First-principles data

We ran r2SCAN on Hf3Fe2Rh (P4/mmm) and found that its 5d orbital population per Hf atom (occupied states) is 3.0, its DOS-weighted average of E − EF over occupied Hf 5d states is -2.57 eV, its 3d orbital population per Fe atom (occupied states) is 6.9, its DOS-weighted average of E − EF over occupied Fe 3d states is -1.65 eV, its 4d orbital population per Rh atom (occupied states) is 8.3 and its DOS-weighted average of E − EF over occupied Rh 4d states is -3.38 eV.
We ran r2SCAN+U on PuBO3 (P2_1/m) and found that its 6d orbital population per Pu atom (occupied states) is 1.1, its DOS-weighted average of E − E_VBM over occupied Pu 6d states is -5.53 eV, its 5f orbital population per Pu atom (occupied states) is 5.2, its DOS-weighted average of E − E_VBM over occupied Pu 5f states is -0.88 eV, its 2p orbital population per B atom (occupied states) is 1.0 and its DOS-weighted average of E − E_VBM over occupied B 2p states is -6.65 eV.
When Sr4GeAs4 (P4_2/nmc) is calculated with r2SCAN+rVV10, the 4s orbital population per Ge atom (occupied states) is 1.3, the DOS-weighted average of E − E_VBM over occupied Ge 4s states is -9.58 eV, the 4p orbital population per Ge atom (occupied states) is 2.6, the 4s orbital population per As atom (occupied states) is 1.7, the DOS-weighted average of E − E_VBM over occupied As 4s states is -9.79 eV and the 4p orbital population per As atom (occupied states) is 4.5.
When Ba2ZnV2O8 (P2_1/c) is calculated with r2SCAN, the 2p orbital population per O atom (occupied states) is 5.0 and the DOS-weighted average of E − E_VBM over occupied O 2p states is -1.68 eV.
We ran r2SCAN on SrCoRhAs2 (I-4m2) and found that its 4p orbital population per As atom (occupied states) is 3.9 and its DOS-weighted average of E − EF over occupied As 4p states is -4.06 eV.
We ran r2SCAN+rVV10 on C10H12F8 (P21/c) and found that its 2p orbital population per C atom (occupied states) is 2.6, its DOS-weighted average of E − E_VBM over occupied C 2p states is -3.73 eV, its 1s orbital population per H atom (occupied states) is 0.7, its DOS-weighted average of E − E_VBM over occupied H 1s states is -3.69 eV, its 2p orbital population per F atom (occupied states) is 5.4 and its DOS-weighted average of E − E_VBM over occupied F 2p states is -4.17 eV.
When YMn4Ge6 (I-42m) is calculated with r2SCAN, the 4d orbital population per Y atom (occupied states) is 2.1, the DOS-weighted average of E − EF over occupied Y 4d states is -2.96 eV, the 3d orbital population per Mn atom (occupied states) is 5.9, the DOS-weighted average of E − EF over occupied Mn 3d states is -2.35 eV, the 4s orbital population per Ge atom (occupied states) is 1.5 and the DOS-weighted average of E − EF over occupied Ge 4s states is -8.78 eV.
When C14H26N4 (P-1) is calculated with r2SCAN+rVV10, the 2p orbital population per C atom (occupied states) is 2.9, the DOS-weighted average of E − E_VBM over occupied C 2p states is -6.15 eV, the 1s orbital population per H atom (occupied states) is 0.7, the DOS-weighted average of E − E_VBM over occupied H 1s states is -6.21 eV, the 2p orbital population per N atom (occupied states) is 3.1 and the DOS-weighted average of E − E_VBM over occupied N 2p states is -5.13 eV.